DFT results

| crystal | symmetry | system | method | remark | result | lab value |
|---|---|---|---|---|---|---|
| Rh(CH2CHCH2)3* on I-precovered Rh(111), 3.8 I nm⁻² | - | A = 1.57 nm² | optB88-vdW//rev-vdW-DF2 | the same calculation in rev-vdW-DF2 missed its lab check on clean surfaces; it may split as it lands; it binds differently on the clean surface | E_ads − E_ads(clean surface), positive if weaker 0.55 eV | - |
| monoclinic zirconia | P2_1/c, No. 14 | Ga-on-Zr substitution, spin magnetic moments of 2 and 1 μB in charge states +1 and 0, respectively, metastable in charge state +1 | r2SCAN meta-GGA | the same atoms are lower as another defect; one charge would lose its carrier to a band | total mass-weighted distortion ΔQ (+1/0) 1.94 amu^½ Å; largest shift in atomic position between the relaxed +1 and 0 charge states 0.14 Å | - |
| Ti3SiC2 (titanium silicon carbide) | P6_3/mmc, No. 194 | added Ta atom, kick-out configuration on an Ti site | r2SCAN meta-GGA | - | Bader charge on Ta 1.52 e; magnetic moment on the Ta atom 0.02 μ_B; defect relaxation volume 16.1 Å3; shortest Ta-C interatomic distance 2.13 Å; shortest Ta-Si interatomic distance 2.70 Å | - |
| Al(N(CH3)2)2Cl adsorbed on Al/Cu-terminated θ-CuAl2(101) | - | - | detailed balance with unit sticking on r2SCAN+rVV10//rev-vdW-DF2 | the same calculation in rev-vdW-DF2 missed its lab check on binding energies | desorption rate constant at 200 °C, log10(k/s⁻¹) -9.3; desorption rate constant at 300 °C, log10(k/s⁻¹) -4.3; desorption rate constant at 400 °C, log10(k/s⁻¹) -0.8 | - |
| HBr-modified a-InGaZnO4 (6.0 HBr per nm² added to the bare surface) | - | recoil ejection of Br from the surface, single trajectory, topmost Br bonded to 1 surface Zn atom and given 4.982 eV of kinetic energy along the outward normal, 1.16 nm² supercell, T = 0 K | r2SCAN molecular dynamics | a learned potential made the glass | max. Br restoring force 2.01 eV/Å; bromine height increase Δh at peak force 0.78 Å; emission angle with respect to the normal at the moment the bromine escapes the surface 22 °; in-plane kinetic energy of Br on leaving the surface 0.12 eV; kinetic energy in the slab upon escape of the bromine atom 0.49 eV; maximum slab-atom displacement d_max as the Br clears the surface 0.52 Å | - |
| bare Ti(0001) surface | - | ordered monolayer of the thiol C4H10S (R-SH → RS* + ½ H2, R = butyl), coverage 5.39 molecules nm⁻², 2 per surface cell | rev-vdW-DF2 | this kind of calculation missed its lab check; r2SCAN+rVV10's magnetism here may be an artefact; such tilts were far too large; without spin, though the layer may be magnetic | average angle between the molecular tails and the surface normal 30 ° | - |
| Si0.5Ge0.5(100) decorated with OH on each dimer's Si atom and H on its Ge atom, zigzag along the row | - | band of the antisymmetric deformation of CH3 bonded to Si (6 modes per cell) at the reacting site after the step O-H* + SiMe3(NMe2) → O-SiMe3* + HNMe2, simulation cell of 1.2 nm² | DFT (PBEsol) | one random arrangement of the alloy; the product may have lower forms | harmonic freq. (intensity-weighted avg.) 1375 cm-1 | - |
| AlN(0001), with OH on three in four of the top Al atoms and H2O on the rest, after adsorbing 4.0 HCl per nm² | - | removal of one surface atom as AlCl3(g), 1.00 nm² cell | rev-vdW-DF2//r2SCAN+rVV10 | not checked against measurements; a rebuilt layer, which a real surface needn't reach; an upper bound; the polar slab has an unscreened field; the starting surface has a lower form | removal energy of the most easily removed site found, with surface species providing any ligands 3.60 eV | - |
| YAG (YAG) | - | Ag-on-Y substitution | HSE06 hybrid DFT | - | distance between Ag and its nearest neighbor O in the +2 charge state 2.15 Å; off-centre displacement of the Ag atom at charge +2 0.38 Å; distance between Ag and its nearest neighbor O in the +1 charge state 2.23 Å; off-centre displacement of the Ag atom at charge +1 0.23 Å; distance between Ag and its nearest neighbor O in the 0 charge state 2.03 Å; off-centre displacement of the Ag atom at charge 0 0.25 Å | - |
| Si(100)-(2×1), with one Br on each dimer atom | - | one impact of a neutral 5 eV Cl atom, incident along the normal, aimed at a point 0.1 Å from the highest Si atom, on a line that passes 0.77 Å from Br 2.1 Å above the top and 0.10 Å from Si at the top, slab at 0 K, at the moment of the greatest force on the projectile | r2SCAN+rVV10 on r2SCAN geometries | not checked against measurements; one trajectory, not a mean | potential energy referenced to the undisturbed surface and a distant projectile 2.84 eV | - |
| zinc-blende aluminum phosphide | - | Sn-on-P substitution, net charge -1 e | PBEsol (partly with r2SCAN force constants) + T-matrix | not checked against measurements; the defect's scattering is probably a little low; a charged defect's resonance can depend on the cell's size | first (lowest) phonon-scattering resonance frequency, from phase shifts, whether sharp or broad 2.2 THz | - |
| Co (cobalt) | P6_3/mmc, No. 194 | (10-12) surface plane, unreconstructed stepped surface, (10-11) terraces with closely spaced top two planes, PBEsol minimum-energy edge termination with 7-fold coordinated Co as its least coordinated atom | DFT (PBEsol) | not checked against measurements | surface energy 3.0 J/m2 | Co (Fm-3m): mean surface energy 1.95 J/m² (solid at melting point) |